We ran full matrix elements in PBEsol, on HSE06's bands on BeICl (Cmmm) (carriers: holes) and found that its hole mobility calculated with full matrix elements is 16 cm2/V·s. When zinc-blende AlSb (carriers: holes) is calculated with full matrix elements in PBEsol, on HSE06's bands, the hole mobility calculated with full matrix elements is 520 cm2/V·s. We ran full matrix elements in PBEsol, on HSE06's bands on zinc-blende GaP (F-43m) (carriers: holes) and found that its hole mobility calculated with full matrix elements is 270 cm2/V·s.